Formula & Space group & Theory & Reflectance (λ = 450 nm) [%] & Reflectance (λ = 550 nm) [%] & Reflectance (λ = 633 nm) [%] & Reflectance (λ = 650 nm) [%] \\
\hline
La2IrAl8 & P4/mmm & r2SCAN & 59 & 61 & 57 & 57 \\
Cs2Cu2AuBr6 & C2/m & r2SCAN+rVV10 & 12 & 12 & 13 & 14 \\
PdGaSb & F-43m & r2SCAN & 65 & 58 & 53 & 52 \\
Ba3Au2Zn4 & C2/m & r2SCAN & 55 & 66 & 64 & 64 \\